IrNi3Si2 [Pmc21], V_Ir^{×}, 24-site supercell | r²SCAN+SOC | density of states within about 0.4 eV of the Fermi level 0.307 states/eV per atom
Ni3Si (trinickel silicide) [Pm-3m], Au_Si, 1/8 substitution | DFT (PBEsol) | density of states within about 0.4 eV of the Fermi level 0.885 states/eV per atom
TaMo3Se7Te [P1], Sb_Se (site 1 of 7), 1/14 substitution | rVV10 | density of states within about 0.4 eV of the Fermi level 0.558 states/eV per atom
Ge2C [I41/amd], O_i^{×}, 30-site supercell | GFN1-xTB (tight binding) | density of states within about 0.4 eV of the Fermi level 0.066 states/eV per atom
MgRh2NiN [P4/mmm], V_N^{×}, 30-site supercell | DFT (r2SCAN) | density of states within about 0.4 eV of the Fermi level 0.717 states/eV per atom
Co5Ni3Si4 [Pm] | DFT (r2SCAN) | density of states within about 0.4 eV of the Fermi level 0.765 states/eV per atom
Hf4NbC2N3 [Cm] | BEEF-vdW | density of states within about 0.4 eV of the Fermi level 0.285 states/eV per atom
Ti3WAl2 [P4/mmm], Mo_W, 1/4 substitution | optB88-vdW | density of states within about 0.4 eV of the Fermi level 0.758 states/eV per atom
Pd2InO4 [C2/c] | DFT (r2SCAN) | density of states within about 0.4 eV of the Fermi level 0.305 states/eV per atom
Mg15Si [P-6m2], neutral Mg vacancy (site 5 of 5), 48-atom cell | HSE03 | density of states within about 0.4 eV of the Fermi level 0.362 states/eV per atom
Pd6CuBi [P4/mmm], Sb_Bi, 1/4 substitution | hybrid DFT (HSE06) | density of states within about 0.4 eV of the Fermi level 0.588 states/eV per atom
NbSn2S6 [R-3] | TM | density of states within about 0.4 eV of the Fermi level 0.255 states/eV per atom
TiAl3 [C2/m], Sc substituting for Ti, 1 in 9 | DFT (r2SCAN) | density of states within about 0.4 eV of the Fermi level 0.502 states/eV per atom
TaW3S5Se3 [P1], As_Se (site 3 of 3), 1/6 substitution | HSE06+D3(BJ) | density of states within about 0.4 eV of the Fermi level 0.258 states/eV per atom
TiMo [Pmmn] | hybrid DFT (HSE06) | density of states within about 0.4 eV of the Fermi level 0.819 states/eV per atom
FeGa4Al [I4/mcm], Cd substituting for Al, 1 in 4 | DFT (r2SCAN) | density of states within about 0.4 eV of the Fermi level 0.419 states/eV per atom | spin polarisation near the Fermi level -27.01 % | net spin moment of the cell 6.059 μB | largest spin moment on one atom 1.771 μB
MnAu5Cu [P4/mmm], neutral Mn vacancy, 28-atom cell | HISS | density of states within about 0.4 eV of the Fermi level 0.184 states/eV per atom | spin polarisation near the Fermi level 9.86 % | net spin moment of the cell 14.78 μB | largest spin moment on one atom 4.653 μB
Sr2MgRh4As3 [C222], Sn_As (4-fold site), 1/9 substitution | hybrid DFT (HSE06) | density of states within about 0.4 eV of the Fermi level 0.300 states/eV per atom
Zn3Ga2Ge3N8 [Cmm2], Pb_Ga (site 1 of 2), 1/4 substitution | SG4 | density of states within about 0.4 eV of the Fermi level 0.092 states/eV per atom
Zr5ZnSb3 [P63/mcm], V_Zr^{×} (8-fold site), 36-site supercell | DFT (PBEsol) | density of states within about 0.4 eV of the Fermi level 0.533 states/eV per atom
CeSi2 (cerium disilicide) [I41/amd], Ge_Si, 1/20 substitution | DFT (PBEsol) | density of states within about 0.4 eV of the Fermi level 2.035 states/eV per atom
Hf2Zr4CN5 [Pmmm], V_Zr^{×} (site 1 of 3), 48-site supercell | rev-vdW-DF2 | density of states within about 0.4 eV of the Fermi level 0.282 states/eV per atom
ordered Ba0.5Sr0.5PtAl6 [I4/mmm] | DFT (PBEsol) | density of states within about 0.4 eV of the Fermi level 0.280 states/eV per atom | energy of mixing from BaPtAl6 and SrPtAl6 in the P4/mmm structure 0.619 meV/atom
Y3Ga [Cmmm] | DFT (PBEsol) | density of states within about 0.4 eV of the Fermi level 1.136 states/eV per atom | shear modulus (Hill average) 28.05 GPa | Young's modulus (Hill average) 70.90 GPa | Poisson's ratio (Hill average) 0.264 | longitudinal speed of sound in a polycrystal 4.091 km/s | transverse speed of sound in a polycrystal 2.317 km/s